Calculated properties

Compound	Space group	Case	Method	Remark	Result
Mg2VN3	Cmc21	C on N's site, site 4a at 0 0.36 0.13	r2SCAN with HSE06 band edges	-	PL band width W(300 K) for electron capture by the 0 state 0.43 eV
BaS4SnZn	Fdd2, #43	S vacancy (VS), on the 16b lattice site at 0.13, 0.46, 0.88	r2SCAN+rVV10 with HSE06 band edges	further charges may be stable	0–0 transition energy for electron capture starting from charge state +1 2.48 eV; relaxation energy for electron capture in charge state +1 0.75 eV; average phonon energy for electron capture in charge state +1 27 meV; lower bound on the Huang–Rhys factor S for electron capture in charge state +1 28.1; configuration-coordinate crossing-point barrier for electron capture by the +1 charge state 1.01 eV; peak photon energy emitted if electron capture by the +1 charge state is radiative 1.74 eV